Simulation summary

BaSrZrTiO6 in Pmm2 by MACE-MPA-0+D3(BJ) (machine-learned potential) => Voigt–Reuss–Hill shear modulus 78.48 GPa, polycrystalline Young's modulus (Hill) 197.5 GPa, highest Γ-point phonon frequency of the simulation cell 765.6 cm-1, Poisson's ratio (Hill) 0.258, polycrystalline P-wave velocity 6.594 km s⁻¹, transverse wave speed c_T in a polycrystalline solid 3.766 km s⁻¹
W3SeS5, freestanding sheet by SevenNet-0 (machine-learned potential) (remark: doubtful: the cell and its end members may not have kept one structure) => mixing energy relative to isostructural WS2 and WSe2 sheets -0.351 meV atom⁻¹
wurtzite MgO, (10-10) surface plane, 8.6 Å thin film by PBEsol => surface formation energy 1.40 J/m^2; vs experimental value: MgO (Fm-3m): mean surface energy = 1.2 J/m² (approximate)
TiTa2 in P-3m1, (0001) surface, 5.7 Å film by PBE (remark: doubtful: it includes the strain energy of another functional's geometry) => surface formation energy 2.59 J/m^2
SnHfSiO6 in P2 by PBE (remark: doubtful: it includes the strain energy of another functional's geometry) => E_form -2.47 eV per atom
ordered Cs0.5Rb0.5H in P4/mmm by PET-OMat-S (machine-learned potential) => ΔE_mix vs. Fm-3m RbH and Fm-3m CsH 10.21 meV atom⁻¹
cadmoselite (CdSe), (10-10) surface plane, 11.4 Å thin film by WC => electron affinity (EA) 4.65 eV; vs experimental value: CdSe (wurtzite, P63mc): electron affinity = 4.95 eV (300 K)
chalcopyrite GaCuS2, Hg_{Cu} defect, 1-in-8 replacement by PET-OMAD-S (machine-learned potential) => substitution energy E_sub 1.31 eV